compound  symmetry  functional  result
Li2Hg2Te3  R-3m, #166  optB86b-vdW  average volume per atom 29.6 Å3/atom
double perovskite Ca2ScNbO6  -  DFT-r2SCAN  magnetic moment 0.00 Bohr magnetons per atom